DFT results

We ran HSE06 ΔSCF on r2SCAN+rVV10 geometries on a surface Hf atom (bonded to 4 F and 4 O; 2.2 Å below the adsorbate-free surface's top heavy atom; one of 2 alike) beside intact adsorbed acetone on fluorinated m-HfO2(-111) slab with 18.3 F atoms per nm² of surface (adsorbed at a surface density of 0.76 × 10¹⁴ per cm²) (remark: its lab check passed, but had no case like this; the surface is metastable, as it has a lower form; a bond of the surface opens; less sure for a transition metal in a compound) and found that its hafnium 4f7/2 core-electron binding energy shift (ΔCEBE) from the same level in the substrate is 0.93 eV.